RPBE on rescaled r²SCAN geometries gives a single H atom inserted into amorphous Ta$_{50}$Si$_{20}$N$_{30}$ (average over structural realizations, fractional occupancy 0.5 at the lowest-energy site, at equilibrium in an ideal H$_{2}$ atmosphere) (remark: not checked against measurements; a learned potential made the glass) a decimal logarithm of the gas-phase pressure in bar at 25 °C of 7.3, a decimal logarithm of the gas-phase pressure in bar at 100 °C of 7.2 and a decimal logarithm of the gas-phase pressure in bar at 400 °C of 7.2.

r2SCAN meta-GGA predicts that a single He atom inserted into amorphous Ti$_{42}$Si$_{8}$N$_{50}$ (mean over cells, most stable site half filled in equilibrium with ideal He gas) (remark: not checked against measurements; a cell of the glass isn't fully settled; a most stable site has a host atom moved to another place, and a lower one may have been missed; a learned potential made the glass) has a decimal logarithm of the gas-phase pressure in bar at 25 °C of 14.0, a decimal logarithm of the gas-phase pressure in bar at 100 °C of 12.3 and a decimal logarithm of the gas-phase pressure in bar at 400 °C of 9.2.

RPBE on rescaled r²SCAN geometries predicts that a single Ar atom inserted into amorphous MoN (mean over cells, most stable site half filled in equilibrium with ideal Ar gas) (remark: not checked against measurements; the glass itself settled at a site, which makes this unsure; a most stable site has a host atom moved to another place, and a lower one may have been missed; a site's energy may be too low, if the glass itself settled; a learned potential made the glass) has a decimal logarithm of the gas-phase pressure in bar at 25 °C of 72.7, a decimal logarithm of the gas-phase pressure in bar at 100 °C of 59.4 and a decimal logarithm of the gas-phase pressure in bar at 400 °C of 35.8.

PBEsol on rescaled r²SCAN geometries predicts that an extra O atom in amorphous Ta39Al14N47 (mean over cells, most stable site half filled in equilibrium with ideal triplet O2 gas) (remark: not checked against measurements; a most stable site has a host atom moved to another place, and a lower one may have been missed; the glass itself settled at a site, which makes this unsure; a learned potential made the glass) has a decimal logarithm of the gas-phase pressure in bar at 25 °C of -140.8, a decimal logarithm of the gas-phase pressure in bar at 100 °C of -110.5 and a decimal logarithm of the gas-phase pressure in bar at 400 °C of -57.0.